Relaxed structures from a DFT study of the aqueous cleavage of the Si-O bond of Si(CH3)2-O in the ring Si(CH3)2O(SiH2O) (a cluster model of a low-k organosilicate) by H3PO4; 3 further explicit waters

They can include metastable forms and fragments. Learned potentials proposed many of the starting structures.

The reactants' complex (2 C, 17 H, 9 O, 1 P and 2 Si atoms, singlet), relaxed in B3LYP-D4 in a continuum of water:
31
pbc="F F F"
C 2.581 -1.022 0.363
Si 2.092 0.667 -0.165
C 1.853 1.894 1.182
O 3.007 1.271 -1.468
Si 1.703 1.248 -2.518
O 0.749 0.637 -1.257
O -1.843 -1.825 3.574
P -1.826 -1.33 2.182
O -3.253 -1.379 1.521
O -1.322 0.163 2.123
O -0.856 -2.202 1.295
O -1.594 1.506 -0.119
O -0.745 -1.678 -1.273
O -3.266 -0.554 -0.93
H 3.54 -0.988 0.906
H 2.685 -1.694 -0.502
H 1.819 -1.434 1.044
H 1.517 2.862 0.781
H 2.8 2.044 1.727
H 1.102 1.525 1.898
H 1.272 2.584 -2.963
H 1.849 0.295 -3.632
H -2.499 -1.07 -1.263
H -0.809 -2 0.306
H -1.438 0.677 1.261
H -1.646 2.469 -0.029
H -0.77 1.316 -0.624
H -0.181 -0.876 -1.375
H -0.345 -2.367 -1.824
H -2.868 0.33 -0.767
H -3.308 -1.068 0.547

The products' complex (2 C, 17 H, 9 O, 1 P and 2 Si atoms, singlet), relaxed in B3LYP-D4 in a continuum of water:
31
pbc="F F F"
C 0.362 -3.414 0.518
Si 0.441 -1.576 0.603
C 0.062 -0.844 2.255
O 1.909 -1.069 0.063
Si 2.911 0.182 -0.263
O 2.223 1.193 -1.374
O -2.705 0.492 -0.74
P -1.199 0.347 -1.101
O -1.239 0.163 -2.65
O -0.335 1.48 -0.64
O -0.704 -1.017 -0.503
O -3.127 1.142 1.693
O 1.124 0.103 -3.687
O -0.924 2.72 1.735
H -0.637 -3.774 0.812
H 1.103 -3.858 1.203
H 0.576 -3.77 -0.503
H 0.117 0.255 2.223
H 0.78 -1.206 3.008
H -0.952 -1.13 2.578
H 3.184 0.913 0.996
H 4.147 -0.338 -0.877
H -2.915 0.743 0.241
H -0.321 0.142 -3.105
H -1.102 3.657 1.565
H -3.946 1.649 1.809
H -2.385 1.79 1.832
H 1.225 0.69 -4.454
H 1.665 0.51 -2.971
H 1.3 1.476 -1.134
H -0.639 2.348 0.866

An intermediate (2 C, 17 H, 9 O, 1 P and 2 Si atoms, singlet), relaxed in B3LYP-D4 in a continuum of water:
31
pbc="F F F"
C -2.714 -0.384 0.407
Si -0.914 -0.621 0.83
C -0.091 0.378 2.171
O -1.184 -2.164 1.863
Si -0.288 -3.097 0.879
O 0.066 -1.763 -0.088
O 1.995 1.373 -0.507
P 0.621 1.433 -1.248
O 0.778 0.908 -2.707
O 0.299 2.94 -1.427
O -0.46 0.68 -0.52
O 2.733 -1.053 -0.129
O 0.288 -1.595 -2.781
O -0.091 4.302 0.713
H -2.963 -0.998 -0.476
H -2.947 0.662 0.162
H -3.357 -0.716 1.235
H -0.207 1.46 2.007
H 0.989 0.156 2.189
H -0.502 0.117 3.158
H 0.94 -3.677 1.471
H -1.022 -4.14 0.127
H 2.36 0.425 -0.35
H 0.568 -0.1 -2.812
H 0.159 3.481 -0.567
H 3.198 -1.412 -0.901
H 1.827 -1.443 -0.161
H 0.15 -1.746 -1.81
H -0.56 -1.807 -3.202
H -0.401 3.712 1.42
H 0.732 4.688 1.054

An intermediate (2 C, 17 H, 9 O, 1 P and 2 Si atoms, singlet), relaxed in B3LYP-D4 in a continuum of water:
31
pbc="F F F"
C 0.684 -0.943 2.815
Si 1.004 -0.89 0.982
C 1.035 -2.423 -0.075
O 2.874 -0.816 1.177
Si 3.155 0.583 0.424
O 1.463 0.71 0.192
O -2.149 -1.377 -1.208
P -2.067 -0.969 0.318
O -0.672 -0.356 0.547
O -3.1 0.214 0.542
O -2.459 -2.113 1.178
O -2.47 2.601 -0.503
O -0.464 -0.233 -2.835
O 0.033 2.068 -1.384
H -0.314 -1.345 3.041
H 1.447 -1.54 3.336
H 0.73 0.084 3.217
H 1.254 -2.137 -1.119
H 0.074 -2.957 -0.071
H 1.828 -3.109 0.256
H 3.652 1.701 1.249
H 3.85 0.528 -0.878
H -0.222 0.623 -2.411
H 0.455 2.862 -1.748
H -2.863 1.09 0.127
H -2.545 3.297 0.171
H -3.069 2.874 -1.218
H 0.351 -0.758 -2.824
H -0.861 2.341 -1.053
H -1.499 -0.913 -1.833
H 0.864 1.301 -0.411

A reactant or product on its own (2 C, 11 H, 6 O, 1 P and 2 Si atoms, singlet), relaxed in B3LYP-D4 in a continuum of water:
22
pbc="F F F"
C 1.742 -1.134 1.559
Si 0.936 0.197 0.572
C 1.766 1.839 0.61
O -0.643 0.375 0.999
Si -2.102 -0.267 1.316
O -2.599 -0.932 -0.127
O 0.923 -0.36 -1.023
P 0.138 -0.216 -2.361
O 0.947 -0.487 -3.562
O -0.421 1.27 -2.243
O -1.098 -1.185 -2.297
H 1.192 -2.083 1.459
H 2.778 -1.293 1.222
H 1.765 -0.856 2.626
H 1.789 2.23 1.64
H 1.236 2.564 -0.027
H 2.804 1.751 0.251
H -2.003 -1.323 2.346
H -3.027 0.809 1.725
H -3.464 -1.369 -0.196
H -0.964 1.565 -2.995
H -1.694 -1.095 -1.496
